Calculated properties

[LDA] In3Al2NP4 (space group Cm, #8), (010) surface, 5.9 Å slab: EA = 4.76 eV
[r2SCAN+D3(BJ)] AsP3 (space group Pm), sheet, 1 layer (remark: doubtful): EA = 3.98 eV
[SCAN] SnPtO4, two-dimensional crystal: EA = 5.07 eV
[TM] Cs2ZrCl4Br2 (space group C2/m), (001) surface, 12.2 Å film: EA = 3.09 eV
[rev-vdW-DF2] SnPS3 (space group R-3, #148), two-dimensional crystal, 2L: EA = 4.30 eV
[WC] YLuO3 (space group R3c, #161), (11-20) surface, 8.5 Å slab: EA = 2.08 eV
[LDA] Ti2FePtSb2 (space group I-42d, #122), (110) surface, 8.5 Å slab: EA = 4.14 eV
[PBEsol] Cs2ThI6 (space group P-3m1, #164), (10-10) surface, 7.2 Å slab: EA = 2.42 eV
[HISS] ordered Sn0.2Ge0.8S0.2Se0.8 (space group R3m, #160), (11-20) surface, 7.9 Å slab: EA = 3.85 eV
[r2SCAN] ordered Mg0.4Cd0.6Te (space group I-4m2, #119), (100) surface, 4.6 Å slab: EA = 3.21 eV
[HISS] ordered In0.4Al0.6N (space group C2, #5), (100) surface, 3.6 Å slab: EA = 4.23 eV
[r2SCAN] SiP (space group R3m, #160), two-dimensional crystal, 4L: EA = 4.55 eV
[r2SCAN+SOC] AgGaTe2 (space group R3m, #160), (11-20) surface, 8.9 Å slab: EA = 4.26 eV
[PBEsol] SrBeSbH (space group P3m1, #156), (11-20) surface, 16.8 Å slab: EA = 3.30 eV
[HSE06] CsAgCl2 (space group Cmcm), (001) surface, 11.1 Å film: EA = 2.32 eV
[LDA] B4CO4 (space group I-4, #82), (110) surface, 8.1 Å slab: EA = 3.33 eV